{"compound": "NiRh2Te4", "space_group": "Fd-3m, No. 227", "method": "r2SCAN", "unscreened Drude plasma frequency ħω_p [eV]": 1.92, "lowest volume plasmon energy Ep [eV]": 18.01, "solar absorptance of an opaque sample [%]": 47, "T_lum (film thickness 10 nm) [%]": 25, "mean interband ε″ (800–2500 nm)": 38}
{"compound": "NiCu2", "space_group": "Pnma, No. 62", "method": "r2SCAN", "unscreened Drude plasma frequency ħω_p [eV]": 4.75, "minimum Drude plasma frequency over polarization directions [eV]": 4.26, "lowest volume plasmon energy Ep [eV]": 10.72, "−ε1/ε2 at 633 nm": 0.50, "solar absorptance of an opaque sample [%]": 32, "T_lum (film thickness 10 nm) [%]": 25}
{"compound": "Zr2Cu2Zn15", "space_group": "R-3m, No. 166", "method": "r2SCAN", "unscreened Drude plasma frequency ħω_p [eV]": 4.01, "minimum Drude plasma frequency over polarization directions [eV]": 3.96, "lowest volume plasmon energy Ep [eV]": 13.56, "solar absorptance of an opaque sample [%]": 41, "T_lum (film thickness 10 nm) [%]": 24, "width of the hyperbolic frequency range [eV]": 0.00}
{"compound": "La2Au2Al3", "space_group": "C2/m, No. 12", "method": "r2SCAN", "unscreened Drude plasma frequency ħω_p [eV]": 3.59, "minimum Drude plasma frequency over polarization directions [eV]": 3.29, "lowest volume plasmon energy Ep [eV]": 13.31, "−ε1/ε2 at 633 nm": 0.30, "solar absorptance of an opaque sample [%]": 38, "T_lum (film thickness 10 nm) [%]": 26}
{"compound": "Mg4PtSn", "space_group": "C2/c", "method": "r2SCAN", "unscreened Drude plasma frequency ħω_p [eV]": 3.72, "minimum Drude plasma frequency over polarization directions [eV]": 3.25, "lowest volume plasmon energy Ep [eV]": 11.51, "−ε1/ε2 at 633 nm": 0.38, "solar absorptance of an opaque sample [%]": 35, "T_lum (film thickness 10 nm) [%]": 20}
{"compound": "InGa6", "space_group": "P4/nbm, No. 125", "method": "r2SCAN", "unscreened Drude plasma frequency ħω_p [eV]": 6.11, "minimum Drude plasma frequency over polarization directions [eV]": 5.90, "lowest volume plasmon energy Ep [eV]": 13.26, "−ε1/ε2 at 633 nm": 1.4, "solar absorptance of an opaque sample [%]": 15, "T_lum (film thickness 10 nm) [%]": 8}
{"compound": "ZrIrAl5", "space_group": "P4/mmm, No. 123", "method": "r2SCAN", "unscreened Drude plasma frequency ħω_p [eV]": 5.32, "minimum Drude plasma frequency over polarization directions [eV]": 4.36, "lowest volume plasmon energy Ep [eV]": 17.07, "solar absorptance of an opaque sample [%]": 45, "T_lum (film thickness 10 nm) [%]": 28, "width of the hyperbolic frequency range [eV]": 0.00}
{"compound": "TiMoSn4", "space_group": "I4/mcm", "method": "r2SCAN", "unscreened Drude plasma frequency ħω_p [eV]": 2.64, "minimum Drude plasma frequency over polarization directions [eV]": 2.48, "lowest volume plasmon energy Ep [eV]": 15.65, "solar absorptance of an opaque sample [%]": 46, "T_lum (film thickness 10 nm) [%]": 23, "width of the hyperbolic frequency range [eV]": 0.00}
{"compound": "YbNiIr", "space_group": "Imma, No. 74", "method": "r2SCAN", "unscreened Drude plasma frequency ħω_p [eV]": 3.20, "minimum Drude plasma frequency over polarization directions [eV]": 2.84, "lowest volume plasmon energy Ep [eV]": 14.92, "−ε1/ε2 at 633 nm": 0.56, "solar absorptance of an opaque sample [%]": 35, "T_lum (film thickness 10 nm) [%]": 26}
{"compound": "Mg2CuZn", "space_group": "Cmcm, No. 63", "method": "r2SCAN", "unscreened Drude plasma frequency ħω_p [eV]": 6.11, "minimum Drude plasma frequency over polarization directions [eV]": 5.24, "lowest volume plasmon energy Ep [eV]": 12.22, "−ε1/ε2 at 633 nm": 1.2, "solar absorptance of an opaque sample [%]": 21, "T_lum (film thickness 10 nm) [%]": 16}
{"compound": "Sr2FeRhO6", "space_group": "Fm-3m, No. 225", "method": "r2SCAN+U", "unscreened Drude plasma frequency ħω_p [eV]": 2.35, "lowest volume plasmon energy Ep [eV]": 0.88, "transparency window width above the plasmon energy [eV]": 0.17, "solar absorptance of an opaque sample [%]": 73, "T_lum (film thickness 10 nm) [%]": 69, "mean interband ε″ (800–2500 nm)": 1.8}
{"compound": "BaPtGe2", "space_group": "Cmcm, No. 63", "method": "r2SCAN", "unscreened Drude plasma frequency ħω_p [eV]": 4.15, "minimum Drude plasma frequency over polarization directions [eV]": 2.33, "lowest volume plasmon energy Ep [eV]": 12.22, "−ε1/ε2 at 633 nm": 0.00, "solar absorptance of an opaque sample [%]": 47, "T_lum (film thickness 10 nm) [%]": 35}
{"compound": "Sc2MgAl", "space_group": "P4/mmm", "method": "r2SCAN", "unscreened Drude plasma frequency ħω_p [eV]": 3.50, "minimum Drude plasma frequency over polarization directions [eV]": 2.70, "lowest volume plasmon energy Ep [eV]": 13.28, "−ε1/ε2 at 633 nm": 0.38, "solar absorptance of an opaque sample [%]": 40, "T_lum (film thickness 10 nm) [%]": 31}
{"compound": "Ba3Sr2Au4Zn2", "space_group": "P-3m1, No. 164", "method": "r2SCAN+rVV10", "unscreened Drude plasma frequency ħω_p [eV]": 2.87, "minimum Drude plasma frequency over polarization directions [eV]": 2.49, "lowest volume plasmon energy Ep [eV]": 3.68, "transparency window width above the plasmon energy [eV]": 0.00, "−ε1/ε2 at 633 nm": 1.1, "solar absorptance of an opaque sample [%]": 34}
{"compound": "CuPtSe3", "space_group": "C2/m", "method": "r2SCAN", "unscreened Drude plasma frequency ħω_p [eV]": 2.48, "minimum Drude plasma frequency over polarization directions [eV]": 1.38, "lowest volume plasmon energy Ep [eV]": 20.00, "solar absorptance of an opaque sample [%]": 52, "T_lum (film thickness 10 nm) [%]": 25, "width of the hyperbolic frequency range [eV]": 0.00}
{"compound": "AgAu2Zn8", "space_group": "Immm, No. 71", "method": "r2SCAN", "unscreened Drude plasma frequency ħω_p [eV]": 7.17, "minimum Drude plasma frequency over polarization directions [eV]": 6.50, "lowest volume plasmon energy Ep [eV]": 11.44, "−ε1/ε2 at 633 nm": 1.1, "solar absorptance of an opaque sample [%]": 24, "T_lum (film thickness 10 nm) [%]": 21}
{"compound": "MgIr5", "space_group": "R32, No. 155", "method": "r2SCAN", "unscreened Drude plasma frequency ħω_p [eV]": 3.40, "minimum Drude plasma frequency over polarization directions [eV]": 3.06, "−ε1/ε2 at 633 nm": 0.09, "solar absorptance of an opaque sample [%]": 31, "T_lum (film thickness 10 nm) [%]": 12, "width of the hyperbolic frequency range [eV]": 0.00}
{"compound": "Ba3Au4In4", "space_group": "I-43m, No. 217", "method": "r2SCAN", "unscreened Drude plasma frequency ħω_p [eV]": 2.88, "lowest volume plasmon energy Ep [eV]": 9.37, "solar absorptance of an opaque sample [%]": 42, "T_lum (film thickness 10 nm) [%]": 26, "mean interband ε″ (800–2500 nm)": 33}
{"compound": "Ca3MgIn", "space_group": "Cmcm, No. 63", "method": "r2SCAN", "unscreened Drude plasma frequency ħω_p [eV]": 3.28, "minimum Drude plasma frequency over polarization directions [eV]": 3.19, "lowest volume plasmon energy Ep [eV]": 9.89, "−ε1/ε2 at 633 nm": 0.82, "solar absorptance of an opaque sample [%]": 34, "T_lum (film thickness 10 nm) [%]": 46}
{"compound": "LaAlGe", "space_group": "P6_3/mmc, No. 194", "method": "r2SCAN", "unscreened Drude plasma frequency ħω_p [eV]": 2.56, "minimum Drude plasma frequency over polarization directions [eV]": 2.22, "lowest volume plasmon energy Ep [eV]": 14.01, "−ε1/ε2 at 633 nm": 0.17, "solar absorptance of an opaque sample [%]": 46, "T_lum (film thickness 10 nm) [%]": 36}
{"compound": "SrIn", "space_group": "Cmcm", "method": "r2SCAN", "unscreened Drude plasma frequency ħω_p [eV]": 3.49, "minimum Drude plasma frequency over polarization directions [eV]": 1.37, "lowest volume plasmon energy Ep [eV]": 10.04, "−ε1/ε2 at 633 nm": 0.32, "solar absorptance of an opaque sample [%]": 42, "T_lum (film thickness 10 nm) [%]": 32}
{"compound": "Y3ZnN", "space_group": "Pm-3m, No. 221", "method": "r2SCAN", "unscreened Drude plasma frequency ħω_p [eV]": 1.72, "lowest volume plasmon energy Ep [eV]": 8.55, "solar absorptance of an opaque sample [%]": 55, "T_lum (film thickness 10 nm) [%]": 21, "mean interband ε″ (800–2500 nm)": 16}
{"compound": "NiCu2Sn4", "space_group": "C2/m, No. 12", "method": "r2SCAN", "unscreened Drude plasma frequency ħω_p [eV]": 6.18, "minimum Drude plasma frequency over polarization directions [eV]": 5.72, "lowest volume plasmon energy Ep [eV]": 14.54, "−ε1/ε2 at 633 nm": 0.48, "solar absorptance of an opaque sample [%]": 29, "T_lum (film thickness 10 nm) [%]": 16}
{"compound": "Sr2AuGeSi2", "space_group": "Fmmm, No. 69", "method": "r2SCAN", "unscreened Drude plasma frequency ħω_p [eV]": 1.79, "minimum Drude plasma frequency over polarization directions [eV]": 1.37, "lowest volume plasmon energy Ep [eV]": 12.96, "solar absorptance of an opaque sample [%]": 57, "T_lum (film thickness 10 nm) [%]": 26, "width of the hyperbolic frequency range [eV]": 0.00}